Calculated properties

MnNi9Ge2 [P4/mmm] by r²SCAN -> average volume of manganese atoms by Bader partitioning 10.0 Å3, average volume of nickel atoms by Bader partitioning 10.9 Å3, average volume of germanium atoms by Bader partitioning 12.4 Å3
tetragonal Pr$_5$Sn$_3$ [I4/mcm] by r²SCAN -> average volume of praseodymium atoms by Bader partitioning 26.4 Å3, average volume of tin atoms by Bader partitioning 41.1 Å3
Rb2TlAg2Br7 [I4/mmm] by r²SCAN+rVV10 -> average volume of rubidium atoms by Bader partitioning 29.7 Å3, average volume of thallium atoms by Bader partitioning 32.0 Å3, average volume of silver atoms by Bader partitioning 16.5 Å3, average volume of bromine atoms by Bader partitioning 35.8 Å3
orthorhombic B$_4$NbTa$_2$Zr [Pmm2] by r²SCAN -> average volume of zirconium atoms by Bader partitioning 12.4 Å3, average volume of tantalum atoms by Bader partitioning 14.2 Å3, average volume of niobium atoms by Bader partitioning 12.9 Å3, average volume of boron atoms by Bader partitioning 10.2 Å3
cubic MnRhZn$_2$ [Fm$\bar{3}$m] by r²SCAN -> average volume of manganese atoms by Bader partitioning 11.7 Å3, average volume of rhodium atoms by Bader partitioning 18.3 Å3, average volume of zinc atoms by Bader partitioning 12.2 Å3
orthorhombic AgBr$_3$Li$_2$ [Imm2] by r²SCAN+rVV10 -> average volume of lithium atoms by Bader partitioning 3.8 Å3, average volume of silver atoms by Bader partitioning 24.9 Å3, average volume of bromine atoms by Bader partitioning 41.0 Å3
orthorhombic CaO$_{11}$Si$_4$V [Pna2$_1$] by r²SCAN+U -> average volume of calcium atoms by Bader partitioning 13.4 Å3, average volume of vanadium atoms by Bader partitioning 8.2 Å3, average volume of silicon atoms by Bader partitioning 2.8 Å3, average volume of oxygen atoms by Bader partitioning 17.7 Å3
tetragonal AgF$_{11}$V$_2$ [I4/mcm] by r²SCAN -> average volume of silver atoms by Bader partitioning 19.6 Å3, average volume of vanadium atoms by Bader partitioning 5.8 Å3, average volume of fluorine atoms by Bader partitioning 14.0 Å3
monoclinic F$_6$K$_2$MoTl [P2$_1$/c] by r²SCAN+U -> average volume of potassium atoms by Bader partitioning 19.9 Å3, average volume of thallium atoms by Bader partitioning 29.9 Å3, average volume of molybdenum atoms by Bader partitioning 13.0 Å3, average volume of fluorine atoms by Bader partitioning 16.6 Å3
La2W2O9 [P-1] by r²SCAN -> average volume of lanthanum atoms by Bader partitioning 17.7 Å3, average volume of tungsten atoms by Bader partitioning 9.4 Å3, average volume of oxygen atoms by Bader partitioning 13.5 Å3
Bi6O7Cl3F [Pnma] by r²SCAN -> average volume of bismuth atoms by Bader partitioning 19.0 Å3, average volume of oxygen atoms by Bader partitioning 12.9 Å3, average volume of chlorine atoms by Bader partitioning 28.0 Å3, average volume of fluorine atoms by Bader partitioning 13.9 Å3
NiAs-type niobium monosulfide by r²SCAN -> average volume of niobium atoms by Bader partitioning 13.5 Å3, average volume of sulfur atoms by Bader partitioning 17.7 Å3